Computed values

## formation of cyclo[C(CHCH)CHCHCHCHCH]* and H* from cyclo[C(CHCH₂)CHCHCHCHCH]* on the Ru(0001) facet
optB88-vdW//rev-vdW-DF2 results
remark: the same calculation in rev-vdW-DF2 missed its lab check
activation energy from the adsorbed reactant: 0.57 eV
saddle-point energy with respect to the gaseous reactant: -2.82 eV

## HF* + * → F* + H* on Rh(211), with * a surface site
rev-vdW-DF2 results
remark: this method missed its lab check
activation energy from the adsorbed reactant: 0.39 eV
saddle-point energy with respect to the gaseous reactant: 0.05 eV

## the reaction AlFI3* → AlFI2* + I* on Al/Ir-terminated IrAl(110)
optB88-vdW//rev-vdW-DF2 results
remark: the same calculation in rev-vdW-DF2 missed its lab check; a bond is so stretched that an adsorbate may be little more than its pieces; the saddle has no imaginary mode on a rigid slab; the barrier may be too low, as DFT didn't follow the whole path
activation energy from the adsorbed reactant: 0.02 eV

## (CH₃)₃CN(ads) → CH₃C(CH₂)(CH₃)N(ads) + H(ads) on the Mo(110) surface
optB88-vdW//rev-vdW-DF2 results
remark: the same calculation in rev-vdW-DF2 missed its lab check
activation energy from the adsorbed reactant: 0.95 eV

## (C5H5)Al(CH₃CH(CH₂)CH₃)(a) → Al(CH₃CH(CH₂)CH₃)(a) + C5H5(a) over Al/Ni-terminated NiAl(110)
RPBE//rev-vdW-DF2 results
remark: the saddle is mainly another motion than the bond's breaking
activation energy from the adsorbed reactant: 0.44 eV

## dissociation of adsorbed SiI₂CH₃ into adsorbed CH₃ and SiI₂ on Si-terminated hexagonal MoSi₂(101̄1)
optB88-vdW//rev-vdW-DF2 results
remark: the same calculation in rev-vdW-DF2 missed its lab check; the surface itself rearranges
activation energy from the adsorbed reactant: 1.82 eV

## Hf(NH)Cl(a) → Hf(NH)(a) + Cl(a) on HfN(100)-Hf/N
rev-vdW-DF2 results
remark: this method missed its lab check; the program warned about an electronic state
activation energy from the adsorbed reactant: 0.99 eV

## dissociation of adsorbed CH₃CHCH₃ into adsorbed CH₃CCH₃ and H on Si/Ti-terminated C54 TiSi₂(131) (a < b < c setting)
rev-vdW-DF2 results
remark: this method missed its lab check
activation energy from the adsorbed reactant: 0.74 eV

## reaction cyclo[C(CH2CH3)CH2CH2CHCH]* → EtCpH* + H* on Ir(111), EtCpH: 1-ethylcyclopentadiene
optB88-vdW//rev-vdW-DF2 results
remark: the same calculation in rev-vdW-DF2 missed its lab check
activation energy from the adsorbed reactant: 0.39 eV

## the reaction Mo(NH)F5* → Mo(HF)NF4* on Mo/N-terminated β-Mo2N(001)
RPBE//rev-vdW-DF2 results
remark: a lower path, on which other bonds change too, may exist
activation energy from the adsorbed reactant: 1.24 eV

## cyclo[CH(SiI)CHCHCHCH](ads) → cyclo[CH(Si)CHCHCHCH](ads) + I(ads) over Si-terminated TaSi₂ (101̄2)
optB88-vdW//rev-vdW-DF2 results
remark: the same calculation in rev-vdW-DF2 missed its lab check; the barrier may be too low, as DFT didn't follow the whole path
activation energy from the adsorbed reactant: 0.12 eV

## SiH₂Cl(a) → SiHCl(a) + H(a) on CoSi(100)-Co/Si
rev-vdW-DF2 results
remark: this method missed its lab check; the top lies below the separated reactants or products
activation energy from the adsorbed reactant: 0.18 eV

## surface reaction SiH₃N(CH₃)₂* → SiH₂N(CH₃)₂* + H* on the Si-terminated MnP-type RhSi(011) surface (axes b < a < c)
optB88-vdW//rev-vdW-DF2 results
remark: the same calculation in rev-vdW-DF2 missed its lab check; it probably has a faster way to split
activation energy from the adsorbed reactant: 0.07 eV
saddle-point energy with respect to the gaseous reactant: -1.63 eV

## CH₃C(O)CCCH₂* → CH₃CCCCH₂* + O* step on ruthenium/silicon-terminated CsCl-type RuSi(110)
r2SCAN+rVV10//rev-vdW-DF2 results
remark: the same calculation in rev-vdW-DF2 missed its lab check
activation energy from the adsorbed reactant: 1.17 eV